transition-state theory on r²SCAN+rVV10 run on bare cobalt(0001), reaction Hf(NMe2)4 → Hf(NMe2)3* + NMe2* (Hf(NMe2)4 = tetrakis(dimethylamido)hafnium) at a full inhibitor layer of bis(dimethylamino)dimethylsilane (bound by SiMe2(NMe2)2 → SiC6H17N2* + ½ H2; 0.7 per nm²), A = 1.47 nm², P = 10 Pa (remark: not checked against measurements; an unconfirmed saddle; the inhibitors move aside, over an unknown barrier; with estimated vibrations) finished: Arrhenius Ea of the reaction from the adsorbed state at 250 °C = 0.45 eV, log10 A (s⁻¹), reaction from the adsorbed state, 250 °C = 13.1, base-10 logarithm of the unimolecular rate constant from the adsorbed state in s⁻¹ at 250 °C = 8.8, log10(k_−1/s⁻¹) for the reverse step at 250 °C = 4.4, log10 of the forward rate per site in s⁻¹ at 250 °C, ignoring the reverse reaction = 4.1